Simulation summary

r²SCAN gives monoclinic Rh2SbTe3 in Pm a shear modulus of elasticity of 49.5 GPa, a Young's modulus of 128 GPa, a Poisson's ratio of 0.30, a ρ_calc of 8.31 g/cm3, a bulk modulus under hydrostatic loading of 105 GPa and an elastic anisotropy (universal index) of 0.31. r²SCAN+U predicts that NaLiPu2Br8 in P2/m has a number of 6d electrons per plutonium atom in filled states of 1.8, a number of 5f electrons per plutonium atom in filled states of 5.3, an occupied Pu 5f band center relative to the valence band maximum of -0.60 eV, a number of 4p electrons per bromine atom in filled states of 5.4 and an occupied Br 4p band center relative to the valence band maximum of -1.95 eV. r²SCAN predicts that UCrC2 in Pnma has an average U Bader charge of 1.93 e, an average Cr Bader charge of 1.22 e and an average C Bader charge of -1.57 e. r²SCAN+rVV10 predicts that hexagonal SrSb in P-62m has a Fermi-level DOS projected onto Sr 4d orbitals (per eV per Sr atom) of 0.013, a Fermi-level DOS projected onto Sb 5s orbitals (per eV per Sb atom) of 0.002 and a Fermi-level DOS projected onto Sb 5p orbitals (per eV per Sb atom) of 0.041. r²SCAN+rVV10 gives C13H9CdN5S5 in P-1 a number of 1s electrons per hydrogen atom in filled states of 0.7, an occupied H 1s band center relative to the valence band maximum of -6.42 eV, a number of 3p electrons per sulfur atom in filled states of 4.2 and an occupied S 3p band center relative to the valence band maximum of -2.39 eV. r²SCAN predicts that cubic FeZn7 in Fm-3m has a magnetic moment at the Fe site of 2.73 Bohr magnetons. r²SCAN gives monoclinic CsCO2N6 in P21/c a heat of formation of -0.01 eV per atom. HSE06 predicts that Bi2ZnFeO6 in P4mm has a largest sphere-integrated Fe moment magnitude of 3.29 Bohr magnetons and a largest sphere-integrated O moment magnitude of 0.29 Bohr magnetons. r²SCAN predicts that orthorhombic Mg8RuIr2 in Immm has a stiffness coefficient c44 of 45.8 GPa, a stiffness coefficient c55 of 46.1 GPa and a stiffness coefficient c66 of 47.6 GPa. r²SCAN gives europium-151 Mössbauer spectra of orthorhombic EuSbBS4 in Pnma a Eu isomer shift δ (vs. EuF3) of -13.6 mm/s, a Eu quadrupole interaction eQV_zz of -5.13 mm/s, a principal EFG component Vzz at the Eu site of -4.08 ×10²¹ V/m² and a ηQ(Eu) of 0.69. r²SCAN gives ScZrSe2 in Imm2 a stiffness coefficient c11 of 202 GPa, a stiffness coefficient c12 of 66.4 GPa, a stiffness coefficient c13 of 58.2 GPa, a stiffness coefficient c22 of 190 GPa, a stiffness coefficient c23 of 64.2 GPa and a stiffness coefficient c33 of 170 GPa. r²SCAN+rVV10 gives Ba3SrPd2 in C2/m a nearest-neighbour Sr–Pd distance of 3.07 Å and a nearest-neighbour Ba–Pd distance of 3.09 Å. r²SCAN+rVV10 predicts that C3H8CuN2O4 in P21/c has an electron effective mass at 7° from the a axis of 28 m_e. r²SCAN predicts that tetragonal HfCo7 in P4/mmm has an ε″ (interband, 3 eV) of 17 and an ε″ (interband, 5 eV) of 7.1. r²SCAN+rVV10 predicts that orthorhombic germanium ditelluride in Ibam has a ρ × λ (worst axis) of 186 ×10⁻¹⁶ Ω m². r²SCAN predicts that monoclinic CrVSe3 in P21/m has an n-type DOS effective mass of 3.4 m_e, a CB effective density of states at 300 K of 1.6e+20 cm⁻³, a splitting between the lowest CB and the next like-spin CB of 0.05 eV, a hole mass of 1.6 m_e, a hole DOS effective mass of 1.3 m_e and a VB effective density of states at 300 K of 3.7e+19 cm⁻³. r²SCAN gives SrPdWO6 in P312 an average Sr Bader charge of 1.72 e, an average Pd Bader charge of 1.52 e, an average W Bader charge of 3.13 e and an average O Bader charge of -1.06 e. r²SCAN predicts that rhombohedral Yb2NiOs3 in R-3m has a theoretical band gap in the presence of spin-orbit coupling of 0.00 eV. r²SCAN predicts that orthorhombic Sr3Ag4Zn4 in Immm has a stiffness coefficient c44 of 16.6 GPa, a stiffness coefficient c55 of 16.5 GPa and a stiffness coefficient c66 of 17.0 GPa. r²SCAN predicts that orthorhombic Mg6IrAu5 in Cmmm has a density of electronic states at εF of 0.31 per eV per atom. r²SCAN+U predicts that orthorhombic Bi2MnRuO8 in Cmmm has a mean Bi Bader volume of 13.9 Å3, a mean Mn Bader volume of 8.8 Å3, a mean Ru Bader volume of 10.8 Å3 and a mean O Bader volume of 12.8 Å3. r²SCAN+rVV10 predicts that RhS4 in P21/c has an ε″ (interband, 3 eV) of 8.8 and an ε″ (interband, 5 eV) of 6.2. r²SCAN + spin-orbit coupling predicts that rhombohedral CaPb2I6 in R-3m has a r2SCAN band gap with spin-orbit coupling of 1.87 eV. r²SCAN predicts that monoclinic Sr3NiGa3 in C2/m (remark: metallic, and in good metals electrons carry most of the heat) has a Pugh's ratio B/G of 2.31, a longitudinal speed of sound of 3.50 km/s, a sound velocity vT (shear mode) of 1.83 km/s, an average speed of sound of 2.05 km/s, a Debye temperature TD of 204 K and a minimum lattice contribution to the thermal conductivity of 0.45 W m-1 K-1. r²SCAN predicts that orthorhombic La11Mg9Pd4 in Cmmm has a number of 5d electrons per lanthanum atom in filled states of 2.6, an EF-referenced center of mass of the occupied La 5d partial DOS of -1.40 eV, a number of 4f electrons per lanthanum atom in filled states of 0.1, an EF-referenced center of mass of the occupied La 4f partial DOS of -1.30 eV, a number of 4d electrons per palladium atom in filled states of 9.2 and an EF-referenced center of mass of the occupied Pd 4d partial DOS of -3.42 eV. r²SCAN+rVV10 gives Sb3Te in Pmm2 an unscreened Drude plasma energy of 7.53 eV, a minimum unscreened ħω_p over polarizations of 6.31 eV, a lowest plasmon excitation energy of 5.31 eV, a plasmonic FOM (−Re ε/Im ε) at 633 nm of 1.7, a solar energy absorption of an opaque layer of 15 % and a visible light transmittance of a 10 nm film of 17 %. r²SCAN+U gives monoclinic Co3OF5 in Pm an average Co Bader charge of 1.63 e, an average O Bader charge of -1.03 e and an average F Bader charge of -0.77 e. r²SCAN predicts that BaP2TeS8 in R-3 has a principal EFG component Vzz at the Ba site of 2.41 ×10²¹ V/m², a ηQ(Ba) of 0.00, a size of the Ba NMR quadrupolar coupling CQ of 13.7 MHz, a max. NQR freq. (Ba) of 6.86 MHz, a principal EFG component Vzz at the P site of -1.95 ×10²¹ V/m² and a ηQ(P) of 0.00. r²SCAN predicts that Ra2MgPoO6 in Fm-3m has a r2SCAN band gap without spin-orbit coupling of 0.82 eV. HSE06 predicts that CsLiZrCl6 in P-31c has a theoretical electronic band gap of 5.12 eV. r²SCAN gives rhombohedral Zn3Al2SeS5 in R3 a compression modulus of 54 GPa. r²SCAN predicts that Y8RhGa2 in C2/m has a wavelength of the dip in R(λ) of 410 nm and a reflectance at the dip of 45 %.